DFT results

At the TASK level, a near-interfacial V atom occupying one Si site in a stack of SiO₂ on the polar planes of 4H-SiC (in 4H-SiC, 1.3 Å from C-face SiO₂/4H-SiC(0001̄) interface 2, site coordinated by 4 C) (remark: one site in one model; a metastable level in HSE06; includes a wider rearrangement of the stack; not converged with the cell's size) shows a (-1/-2) charge transition level above the VBM of 4H-SiC of 2.85 eV.